DFT results

AgMgInSe3 [Cm]
functional: HSE
formation energy per atom: -0.8 eV/atom

ZnBe3Te4 [P-43m]
functional: r2SCAN+rVV10
calculated density: 5.24 g/cm³
E_compound − E_competing phases: 16 meV atom⁻¹
cohesive energy: 3.37 eV/atom

alpha-ZnP2 [P43212], (110) surface
functional: r²SCAN
specific surface energy: 0.8 J/m^2

BiCuPdS3 [P2_12_12_1]
functional: r2SCAN+rVV10
formation energy per atom: -0.4 eV/atom

BaSn3O4 [P-62c], Cu_i center
functional: the study of a defect (r2SCAN, against HSE06's band edges)
defect formation energy at mid-gap under the most favorable growth conditions: 1.51 eV
energy to form the interstitial from its elemental reservoir at a mid-gap Fermi level: 1.51 eV

Sc2NiSi3 [Fmmm], (102) surface plane, without spin polarization
functional: r²SCAN
workfunction: 4.2 eV

Li3Sc5S8 [R-3m]
functional: r²SCAN
formation energy per atom: -2.1 eV/atom

bismuth oxytelluride [I4/mmm], Zn_Bi center
functional: the study of a defect (r2SCAN, against HSE06's band edges)
defect formation energy at mid-gap under the most favorable growth conditions: 1.07 eV

Pd3Ag4 [Immm], (017) surface plane
functional: r²SCAN
specific surface energy: 1.2 J/m^2

NaGaBr4 [Pnma]
functional: r2SCAN+rVV10
formation energy per atom: -1.2 eV/atom

Zr2Nb2Rh [I4/mmm]
functional: r²SCAN
shear modulus: 48 GPa
E-modulus: 131 GPa

Ga2SiSe [I-42d]
functional: G0W0 from r2SCAN (with r2SCAN's spin-orbit coupling added)
calculated lowest direct G₀W₀ quasiparticle gap including SOC: 1.94 eV
calculated energy difference between the lowest direct and fundamental quasiparticle gaps (G₀W₀ including spin–orbit coupling): 0.11 eV

Y2O2(O2) [C2/m]
functional: derived from a search for surface states (r2SCAN)
remark: may differ on a face or cut of like energy
semi-local surface gap normalised to the bulk value, Eg,surf/Eg,bulk: 87 %

Hf5Si4 [P4_12_12], Co_i center
functional: r²SCAN
Co–host binding energy for a single guest atom: -1.40 eV
relaxation volume of one Co interstitial: 12.8 Å³
ΔM_tot of the cell on adding one Co atom: 0.00 μB

Pb3GeTe4 [P4/mmm]
functional: r2SCAN+rVV10
bulk modulus K: 46 GPa

elemental gallium-I, (001) surface plane
functional: r²SCAN
workfunction: 4.2 eV
measured: Ga (Cmce): work function 4.2 eV (metallic)

Zr5NbC5 [C2/m]
functional: r²SCAN
magnetic moment per atom: 0.0 μB per atom

V3O7(OH) [P2_1/m]
functional: r2SCAN+rVV10
magnetic moment per atom: 0.0 μB per atom

caesium tetratitanate [C2/m]
functional: HSE
calculated smallest direct gap: 4.84 eV
calculated band gap including spin-orbit coupling: 4.75 eV

KNaSe [Pnma]
functional: r2SCAN+rVV10
calculated density: 2.86 g/cm³
E_compound − E_competing phases: -44 meV atom⁻¹
cohesive energy: 2.91 eV/atom

Hf6CN5 [C2/m], dilute Ba solute
functional: r²SCAN
enthalpy of solution of Ba substituting for Hf: 3.66 eV
heat of solution of barium on the hafnium sublattice at the solubility limit: 4.37 eV
volume change per Ba atom substituting for Hf: 15.1 Å³

MgPd14Sb [P4/mmm]
functional: r²SCAN
volume per atom: 15 Å^3/atom

AlGe26Te27 [Fm-3m]
functional: HSEsol
calculated bandgap: 0.0 eV

LaBiO2I2 [Pmma], (001) surface plane
functional: r2SCAN+rVV10
ionization potential (semilocal DFT): 6.73 eV
E_vac − E_CBM (semilocal DFT): 3.80 eV

BeSiAsP [Cc], (010) surface, slab: large
functional: the study of adsorption in HSE06+D4 (starting from r2SCAN's structures)
O adsorption energy (HSE06+D4): 0.06 eV
S adsorption energy (HSE06+D4): -0.46 eV
HSE06+D4 adsorption energy difference (O minus S): 0.52 eV

Bi5Ir2O12 [C2/m]
functional: r2SCAN+rVV10
sulfidation energy with H2S: -3.80 eV per H₂S

GaAl2N3 [Cm], neutral Al vacancy
functional: r²SCAN
M_tot(with vacancy) − M_tot(pristine): 3 μB

PbTi2O6 [C2/m]
functional: B3LYP
magnetic moment per atom: 0.0 μB per atom

SrCoN [P4_2/mmc]
functional: r²SCAN
maximum on-site magnetic moment: 1.43 μB
saturation magnetization: 0.00 T
modulus of the electron spin polarization P(EF): 0.00 %
energy gain of the FM state over the most stable alternative spin configuration: -303 meV per magnetic atom

CaNb2O6 [Pm-3], (100) surface
functional: r2SCAN+rVV10
remark: about 0.8 eV more on a face of like energy; a learned potential puts a cut that couldn't be used 0.11 J/m² lower; the crystal distorts in a learned potential
E_vac − E_CBM (semilocal DFT): 4.59 eV
ionization potential (semilocal DFT): 6.92 eV

CsLaCdS3 [Cmcm], (041) surface plane
functional: r²SCAN
remark: perhaps lowered by a distortion
specific surface energy: 0.4 J/m^2

GaAlBi2 [I-42d], (102) surface
functional: r2SCAN+rVV10
specific surface energy: 0.6 J/m^2